Calculated properties

Mg₅Sc₄ in I4/mmm, (1 1 0) facet, 13.3 Å slab | r²SCAN | average distance from each atom to its closest neighbor: 3.068 Å | distance between the top and bottom atomic planes of the slab: 10.87 Å | smallest interatomic separation: 3.009 Å
Al₂B₂N₃As in Cm, (0 1 0) facet, 5.3 Å slab | HSE | electron affinity (EA): 3.49 eV
Ni₅AuAgIn₅ in Cm, Pt replacing Ni (site 1 of 3), 1 in every 15 substituted | r²SCAN | N(E) within ~0.4 eV of E_F: 0.452 states/eV per atom
post-perovskite MgGeO₃ in Cmcm, In replacing Ge, 25% In substitution | DFT-LDA | total magnetic moment per cell: 1 μB | maximum atom-resolved spin moment: 0.182 μB
WC-type ZrSe in P6̄m2, (112̄0) facet, 15.9 Å slab | GGA-PBEsol | N(E) within ~0.2 eV of E_F: 0.624 states/eV per atom
ScHfSb in P4/nmm | HSE | N(E) within ~0.4 eV of E_F: 0.610 states/eV per atom
BeCdHgS₃ in P3m1, (112̄0) facet, 7.8 Å slab | r²SCAN | computed electronic band gap: 1.96 eV
V2WMoTe8 in P3m1 | vdW-DF-cx (remark: doubtful: the moment doesn't fit the electron count, so bands are partly filled on this k-mesh) | maximum atom-resolved spin moment: 1.119 μB